compound, case, method, remark, result
"W(110)-(2×1)-O (0.5 ML, threefold hollow sites)", "reaction MoF6 → MoF5* + F*, A = 1.13 nm², P = 10 Pa", transition-state theory on r2SCAN+rVV10, this method missed its lab check on sticking probabilities; includes a rearrangement of the surface, "Arrhenius activation energy of the reaction from the adsorbed state at 250 °C 0.09 eV; base-10 logarithm of the Arrhenius A factor for reaction from the adsorbed precursor state in s⁻¹ at 250 °C 12.7; decadic logarithm of the rate coefficient in s⁻¹ for reaction out of the adsorbed state at 250 °C 11.9; log10(r_fwd / s⁻¹) per site at 250 °C, reverse reaction neglected 4.2"
amorphous TiO2 with 4.1 OH per nm², "reaction O-H* + Ru(tmm)(CO)3 → O-Ru(CO)3(tmm·H)* (Ru(tmm)(CO)3 = tricarbonyl(trimethylenemethane)ruthenium) at a full inhibitor layer of acetic acid (bound by AcOH + OH* → C2H3O2* + H2O; 4.1 per nm²), less one molecule per cell,, 1.46 nm² cell, gas at 10 Pa", transition-state theory on rev-vdW-DF2//r2SCAN+rVV10, not checked against measurements; one patch of a glass that a learned potential made; with estimated vibrations, "Arrhenius activation energy of the reaction from the adsorbed state at 250 °C 0.99 eV; decadic logarithm of the rate coefficient in s⁻¹ for reaction out of the adsorbed state at 250 °C 2.9; log10 of the back-reaction rate constant in s⁻¹ at 250 °C 1.8; log10(r_fwd / s⁻¹) per site at 250 °C, reverse reaction neglected -4.9"